{"compound": "Lu2ZrO5", "space_group": "Cmcm", "system": "(010) surface, 10.9 Å film", "method": "HISS+SOC", "computed bandgap energy [eV]": 5.00}
{"compound": "InGeTe", "space_group": "R3̄m", "system": "isolated sheet, layer count 2", "method": "HSE06+D3(BJ)", "computed bandgap energy [eV]": 0.40}
{"compound": "HfZr2S6", "space_group": "P-31m", "method": "HSE06+D3", "computed bandgap energy [eV]": 1.87}
{"compound": "Zn-Ga-In compound Zn₂Ga₃In₃", "space_group": "C2/m", "method": "vdW-DF2", "computed bandgap energy [eV]": 0.00}
{"compound": "scandium aluminate", "space_group": "Pm3̄m", "method": "hybrid DFT (HSE06)", "computed bandgap energy [eV]": 2.87}
{"compound": "platinum antimonide Pt₃Sb₂", "space_group": "Ibam", "system": "(110) facet, 11.1 Å thick film", "method": "hybrid DFT (HSE06)", "computed bandgap energy [eV]": 0.00}
{"compound": "Mg-Zr compound Mg₄Zr₅", "space_group": "I4/mmm", "system": "(100) facet, 4.7 Å thick film", "method": "DFT-LDA", "computed bandgap energy [eV]": 0.00}
{"compound": "SrRh₂SiGe", "space_group": "P4/nmm", "system": "(110) facet, 8.5 Å thick film", "method": "optB86b-vdW", "computed bandgap energy [eV]": 0.00}
{"compound": "Cu-Al compound CuAl₄", "space_group": "R3̄m", "system": "(101̄1) facet, 9.7 Å thick film", "method": "HISS", "computed bandgap energy [eV]": 0.00}
{"compound": "Fe-Co-Al compound FeCo₅Al₆", "space_group": "Cmmm", "method": "r²SCAN-L", "computed bandgap energy [eV]": 0.00}
{"compound": "HCoOCl", "space_group": "P6₃mc", "system": "(112̄0) facet, 4.9 Å thick film", "method": "DFT (r2SCAN)", "computed bandgap energy [eV]": 1.37}
{"compound": "CaTiSeO₆", "space_group": "P312", "method": "DFT (r2SCAN)", "computed bandgap energy [eV]": 2.47}
{"compound": "Fe-Ni-Pt-In compound Fe₃Ni₃Pt₈In₂", "space_group": "Fmm2", "method": "hybrid DFT (HSE06)", "computed bandgap energy [eV]": 0.00}
{"compound": "Ga₅PSb₄", "space_group": "Imm2", "system": "(100) facet, 6.3 Å thick film", "method": "HLE17", "computed bandgap energy [eV]": 0.79}
{"compound": "Mg2HfZn3", "space_group": "P4/mmm", "system": "(101) surface, 12.0 Å film", "method": "DFT (r2SCAN)", "computed bandgap energy [eV]": 0.00}
{"compound": "thallium indium telluride Tl₇InTe₄", "space_group": "P3m1", "method": "hybrid DFT (HSE06)", "computed bandgap energy [eV]": 0.34}
{"compound": "Cs₂NaLiGe₂F₁₂", "space_group": "C2", "method": "DD-r²SCANH", "computed bandgap energy [eV]": 12.38}
{"compound": "Sc-Hf-Ir-Co compound ScHfIrCo", "space_group": "F4̄3m", "system": "(110) facet, 4.5 Å thick film", "method": "BEEF-vdW", "computed bandgap energy [eV]": 0.00}
{"compound": "Ta-Au compound Ta₈Au", "space_group": "I4/mmm", "method": "HISS", "computed bandgap energy [eV]": 0.00}
{"compound": "Y₂Mn₂ReNiSi₄", "space_group": "I4̄", "method": "DFT (PBEsol)", "remark": "doubtful", "computed bandgap energy [eV]": 0.00}
{"compound": "indium mercury telluride In₆HgTe₄", "space_group": "P1̄", "system": "(110) facet, 12.1 Å thick film", "method": "HSE12", "computed bandgap energy [eV]": 0.00}
{"compound": "Ta-Sn compound Ta₈Sn", "space_group": "I4/mmm", "system": "(110) facet, 20.8 Å thick film", "method": "hybrid DFT (HSE06)", "computed bandgap energy [eV]": 0.00}
{"compound": "trirutile-type lithium hexafluorogermanate", "method": "DFT (r2SCAN)", "computed bandgap energy [eV]": 7.25}
{"compound": "WSTe", "space_group": "Imm2", "method": "HISS", "computed bandgap energy [eV]": 1.25}
{"compound": "manganese rhodium silicide Mn₂Rh₃Si", "space_group": "Cmmm", "system": "(010) facet, 6.3 Å thick film", "method": "hybrid DFT (HSE06)", "computed bandgap energy [eV]": 0.00}
{"compound": "MgPbSnSe3", "space_group": "P3m1", "method": "hybrid DFT (HSE06)", "computed bandgap energy [eV]": 0.55}
{"compound": "La-Ag-Zn compound La₃Ag₂Zn", "space_group": "P4/mmm", "system": "(110) facet, 10.6 Å thick film", "method": "hybrid DFT (HSE06)", "computed bandgap energy [eV]": 0.00}
{"compound": "Ca-Mg-Y-Zn compound CaMgYZn", "space_group": "P4mm", "method": "HSE12s", "computed bandgap energy [eV]": 0.00}
{"compound": "Mg-Nb-Ir compound MgNb₂Ir₃", "space_group": "P4/mmm", "system": "(110) facet, 4.1 Å thick film", "method": "hybrid DFT (HSE06)", "computed bandgap energy [eV]": 0.00}
{"compound": "Zr-Sn compound Zr₂Sn", "system": "(100) slab, slab thickness of about 8 Å", "method": "hybrid DFT (HSE06)", "computed bandgap energy [eV]": 0.00}
{"compound": "tungsten chromium boride W₃CrB₄", "space_group": "Imm2", "system": "(100) facet, 6.1 Å thick film", "method": "hybrid DFT (HSE06)", "computed bandgap energy [eV]": 0.00}
{"compound": "Sr-Cu-Ga compound Sr₃Cu₂Ga₇", "space_group": "C2/m", "system": "(100) facet, 9.1 Å thick film", "method": "optB88-vdW", "computed bandgap energy [eV]": 0.00}